| crystal | symmetry | system | theory | remark | result | measured |
|---|---|---|---|---|---|---|
| FeTaO<sub>4</sub> | I4<sub>1</sub>md | - | r²SCAN+U | - | largest atomic magnetic moment 4.00 Bohr magnetons; saturation magnetisation μ_0M_s 0.00 T; ferromagnetic stabilization energy relative to the lowest competing magnetic order -86 meV per magnetic atom | FeTaO4 (P42/mnm): ordered moment = 2.96 μB (for Fe, 77 K) |
| antifluorite Mg<sub>2</sub>Sn | - | - | r²SCAN | - | net magnetization 0.00 μB/atom | - |
| Ca<sub>2</sub>PrAs<sub>2</sub>Br | P-3m1 | temperature: 300 | Boltzmann equation in PET-OMat, on a structure that the potential relaxed and DFT didn't | - | relative weight of the Wigner coherence term in κ<sub>lat</sub> at 300 K (BTE with an ML interatomic potential) 8.59 %; 4-phonon scattering normalised by total scattering for heat-transporting modes at 300 K (phonon Boltzmann equation, MLFF) 24.1 %; thermal-conductivity-weighted median phonon mean free path at 300 K from the BTE with a machine-learning interatomic potential 6.0 nm; lattice thermal conductivity along the a axis at 300 K from the Boltzmann transport equation with a machine learning interatomic potential 1.61 W/m-K; κ<sub>L</sub> along b at 300 K (BTE, MLIP) 1.61 W/m-K; κ<sub>L</sub> along c at 300 K (MLIP-BTE) 0.55 W/m-K | - |
| MnFeSi<sub>2</sub> | P2<sub>1</sub> | - | r²SCAN | - | net magnetization 0.79 μB/atom | - |
| zinc-blende CdSe | F-43m | temperature: 300 | r²SCAN+rVV10 | - | maximum directional lattice thermal conductivity at 300 K from the Boltzmann transport equation with r2SCAN 7.07 W/m-K; average lattice thermal conductivity κ<sub>L</sub> at 300 K without isotope scattering (Boltzmann transport equation, r2SCAN) 7.31 W/m-K; 4ph share of heat-carrying phonon scattering at T = 300 K in vdW-corrected r2SCAN 42 %; cutoff MFP giving half of the total lattice thermal conductivity at 300 K by the BTE with the r2SCAN meta-GGA 145.5 nm; κ<sub>L</sub> along a at 300 K (BTE, r2SCAN) 7.07 W/m-K; κ<sub>L</sub> along b at 300 K (r2SCAN, phonon BTE) 7.07 W/m-K | CdSe (hexagonal, point group 6mm, P63mc): thermal conductivity = 6.2 W/(m K) (single crystal, in the basal plane, 293 K) |
| Na<sub>2</sub>Zn<sub>17</sub> | R-3m | - | r²SCAN | - | hyperbolic bandwidth 0.00 eV; CIELAB chroma C*<sub>ab</sub> 0.0; CIE L* 90; CIELAB a* 0.00; b* color value (+ yellow, − blue) 0.0; lowest plasma energy ħω_p over all polarisations 5.21 eV | - |
| KNa3Li2AlAs3 | P-1 | - | r²SCAN | - | density 2.71 g/cm³; energy above the convex hull of competing phases 55 meV per atom; cohesive energy E<sub>c</sub> 2.62 eV atom⁻¹ | - |
| TiPtSi | F-43m | - | r²SCANh | - | formation energy per atom -1.13 eV atom⁻¹ | - |
| Ag<sub>2</sub>SeO<sub>3</sub> | P2<sub>1</sub>/c | - | r²SCAN+rVV10 | - | calculated minimum vertical gap between the valence and conduction bands 2.24 eV | - |
| Y<sub>3</sub>Co<sub>2</sub>B<sub>2</sub>N<sub>3</sub> | I4/mmm | - | linear response in r²SCAN | - | λ 0.11 | - |
| IrPTe | Pbca | - | r²SCAN | - | κ<sub>L</sub> along a at 300 K (BTE, r2SCAN) 27.49 W/m-K; κ<sub>L</sub> along b at 300 K (r2SCAN, phonon BTE) 29.72 W/m-K; lattice contribution to the c-axis thermal conductivity at 300 K from Boltzmann transport theory at the r2SCAN level 17.05 W/m-K; cutoff MFP giving half of the total lattice thermal conductivity at 300 K by the BTE with the r2SCAN meta-GGA 119.5 nm; average lattice thermal conductivity κ<sub>L</sub> at 300 K without isotope scattering (Boltzmann transport equation, r2SCAN) 26.63 W/m-K; r2SCAN four-phonon scattering fraction for heat-carrying modes at 300 K 5 % | - |
| CuNOF4 | I4cm | (112) surface | r²SCAN+U+rVV10 | may be polar | surface energy σ 0.30 J/m^2 | - |
| InSnSbO<sub>6</sub> | P4<sub>2</sub>nm | temperature: 300 | r²SCAN | - | lattice contribution to the c-axis thermal conductivity at 300 K from Boltzmann transport theory at the r2SCAN level 32.56 W/m-K | - |
| PbSn<sub>3</sub>Se<sub>4</sub> | P2<sub>1</sub>/m | - | r²SCAN+rVV10 | - | energy above the convex hull of competing phases 12 meV per atom | - |
| (01-12) Ca<sub>2</sub>PtInGaAs<sub>3</sub> surface | P-3m1 | - | r²SCAN+rVV10 | perhaps lowered by a distortion | surface energy σ 0.91 J/m^2 | - |
| Be<sub>2</sub>B<sub>2</sub>O<sub>5</sub> | P2<sub>1</sub> | - | r²SCANh | - | calculated minimum vertical gap between the valence and conduction bands 10.29 eV; density 3.14 g/cm³; energy above the convex hull of competing phases 34 meV per atom | - |